Simulation summary

At the RPBE level, an O vacancy near the interface of amorphous Al2O3 on monolayer MoS2 (6.2 Å into the amorphous Al2O3 from interface 1, total charge 0, reaction: the O vacancy + H2 → 2 H on its cations) (remark: one path at one site in one model; may include a change elsewhere in the stack; the H2 is bound to the site; the climb out of an intermediate well exceeds this barrier; more than one step, with one saddle converged; not checked against measurements) shows an energy barrier from the initial state to the transition state of 0.13 eV. At the HISS level, a regular Si-O bond adjacent to the Al$_2$O$_3$/Si(001) interface (0.0 Å into the Si from interface 1, the upper (001) face of Si against Al2O3, total charge 0, reaction: Si-O + HF → Si-F + H-O) (remark: one path at one site in one model; not checked against measurements) shows an energy barrier from the initial state to the transition state of 2.53 eV, a reverse barrier of 1.09 eV and a ΔE$_{rxn}$ of 1.44 eV. At the r2SCAN level, V_O defect in the interface region of a-HfO$_2$ on a-SiO$_2$, interface model 2 (0.3 Å into the amorphous HfO2 from interface 1, total charge 0, reaction: the O vacancy + H2 → 2 H on its cations) (remark: one path at one site in one model; the H2 is bound to the site; may include a change elsewhere in the stack; the start was held apart, and is no minimum; a doubtful saddle; no saddle lies above both ends; not checked against measurements) shows an energy barrier from the initial state to the transition state of 0.00 eV. At the LC-ωPBE level, V_O near the SiO$_2$/Al$_{0.25}$Ga$_{0.75}$N interface on the polar faces of Al$_{0.25}$Ga$_{0.75}$N (1.1 Å into the amorphous SiO2 from interface 2, the N face, (000-1), of Al0.25Ga0.75N against SiO2, total charge 0, reaction: Si-Si + a free H atom → Si• + H-Si, or a bridge of H) (remark: one path at one site in one model; not checked against measurements) shows an energy barrier from the initial state to the transition state of 0.95 eV, a reverse barrier of 1.99 eV and a ΔE$_{rxn}$ of -1.03 eV.